- reaction RuO(MeCp)* → Ru(MeCp)* + O* on Ru(0001): harmonic transition-state theory on r2SCAN+rVV10//rev-vdW-DF2 (remark: the same calculation in rev-vdW-DF2 missed its lab check on barriers) log10 of the forward rate constant in s⁻¹ (200 °C) 11.0, log10 of the forward rate constant in s⁻¹ (300 °C) 11.3, log10 of the forward rate constant in s⁻¹ (400 °C) 11.5, log10 of the backward rate constant in s⁻¹ (300 °C, per site at unit coverages) 4.9
- loss of a C atom from CCHCHCC* to the Mo(111) surface, leaving CHCHCC* + C*: harmonic transition-state theory on RPBE//rev-vdW-DF2 (remark: a much lower path may exist) log10 of the forward rate constant in s⁻¹ (200 °C) 0.3, log10 of the forward rate constant in s⁻¹ (300 °C) 2.6, log10 of the forward rate constant in s⁻¹ (400 °C) 4.2, log10 of the backward rate constant in s⁻¹ (300 °C, per site at unit coverages) 2.7
- dissociation step *CH2CHCHCO → *CH2CHCH + *CO on the (211) facet of Ir: harmonic transition-state theory on RPBE//rev-vdW-DF2 (remark: the saddle is mainly another motion than the bond's breaking) log10 of the forward rate constant in s⁻¹ (200 °C) 8.4, log10 of the forward rate constant in s⁻¹ (300 °C) 9.0, log10 of the forward rate constant in s⁻¹ (400 °C) 9.5, log10 of the backward rate constant in s⁻¹ (300 °C, per site at unit coverages) -1.3, log10 of the reaction probability per collision from the gas (300 °C) 0.0
- elementary step RhCl(PF3)2* → Rh(PF3)2* + Cl* on NH-covered Rh(111) with 5.7 preadsorbed NH per nm², lateral cell area: 1.57 nm²: harmonic transition-state theory on RPBE//rev-vdW-DF2 (remark: may be too fast, as any rise to the separated fragments isn't counted) log10 of the forward rate constant in s⁻¹ (200 °C) 8.7, log10 of the forward rate constant in s⁻¹ (300 °C) 9.4, log10 of the forward rate constant in s⁻¹ (400 °C) 9.9, log10 of the reaction probability per collision from the gas (300 °C, if the layer doesn't block it) 0.0
- MoOCl2* → MoCl2* + O* on the Si-terminated tetragonal MoSi2(112) surface: harmonic transition-state theory on rev-vdW-DF2 (remark: this method missed its lab check on barriers) log10 of the forward rate constant in s⁻¹ (200 °C) 9.9, log10 of the forward rate constant in s⁻¹ (300 °C) 10.4, log10 of the forward rate constant in s⁻¹ (400 °C) 10.7, log10 of the backward rate constant in s⁻¹ (300 °C, per site at unit coverages) 5.2